LAK gives Nb on Al's site in a stack of amorphous Al2O3 between TiN(001) electrodes with 5.2 more O per nm² (2.2 Å from the electrode's outer plane at interface 1, at a site bonded to 1 N + 5 O, 8.6×10¹³ per cm²) (remark: one site in one model) an electron transfer to the electrode from the defect (QTAIM/Bader), number of electrons of 0.68 and a Bader partial charge of Nb of 2.84 e.
LAK gives N_O in the Mo(110)/m-HfO₂(010)/Mo(110) stack (interface #1, 4.4 Å from the electrode's outermost atomic layer, in the monoclinic phase of HfO₂, CN = 3 (Hf), 9.4×10¹³/cm²) (remark: one site in one model) an electron transfer to the electrode from the defect (QTAIM/Bader), number of electrons of -0.26 and a Bader partial charge of N of -1.70 e.
HSE06 gives F on O's site in a stack of monoclinic HfO2(001) between Ti3AlC(001) electrodes (5.4 Å from the electrode's outer plane at interface 1, in the monoclinic HfO2, at a site bonded to 3 Hf, 7.5×10¹³ per cm²) (remark: one site in one model; run without spin) an electron transfer to the electrode from the defect (QTAIM/Bader), number of electrons of -0.34, a minimum bond length at the F atom (F–Hf bond) of 2.230 Å and a Bader partial charge of F of -0.85 e.
HSE06 gives the Nb_Hf substitution in amorphous HfO₂ and amorphous SiO₂ stacked between TiN(001) electrodes with 1.7 more O atoms per nm² (2.6 Å from the electrode's outer plane at interface 1 (with the amorphous HfO₂), at a site bonded to 1 N + 6 O, 8.6×10¹³ per cm²) (remark: one site in one model) an electron transfer to the electrode from the defect (QTAIM/Bader), number of electrons of -0.03 and a Bader partial charge of Nb of 2.48 e.
PBEsol gives Ti replacing Zr in the TiN(001) / a-ZrO₂ / TiN(001) stack with 5.2 O atoms per nm² in excess (interface #1, 2.3 Å from the electrode's outermost atomic layer, first shell of 1 N and 6 O, 8.6×10¹³/cm²) (remark: one site in one model) an electron transfer to the electrode from the defect (QTAIM/Bader), number of electrons of -0.04 and a Bader partial charge of Ti of 2.19 e.